First-principles data

formula & case & functional & remark & result \\
\hline
(0001) face of hexagonal-phase La2O3 after hydroxylation, with OH at an areal density of 10.0 nm⁻² & O atom (bonded to Mo, and to La of the surface) of intact adsorbed MoO2Cl2, surface coverage 0.83 nm⁻² & r2SCAN+rVV10 & one of several forms of this termination; the surface is metastable, as it has a lower form; partly dissociated, with a bond stretched by over 18%; a bond of the surface opens & d_O-Mo 1.73 Å; r(O_ads–La_surf) 2.70 Å; height above the topmost non-hydrogen atom of the adsorbate-free surface 0.5 Å \\
AlN(10-10) with one OH on each surface Al atom and one H on each surface N atom & O atom (bonded to Mo; one of 2 alike) of intact adsorbed MoO2Cl2, surface coverage 1.08 nm⁻² & r2SCAN+rVV10 & the surface is metastable, as it has a lower form & d_O-Mo 1.68 Å; height above the topmost non-hydrogen atom of the adsorbate-free surface 2.8 Å \\
fluorinated bixbyite Y2O3(111) with a bridging fluorine density of 3.1 × 10¹⁴ cm⁻² & O atom (in ClMoO2; bonded to Mo) of reacted MoO2Cl2 (split into ClMoO2 (on O and Y) and Cl (on Y)), surface coverage 0.52 nm⁻² & r2SCAN+rVV10 & other products may be lower & d_O-Mo 1.68 Å; height above the topmost non-hydrogen atom of the adsorbate-free surface 2.1 Å \\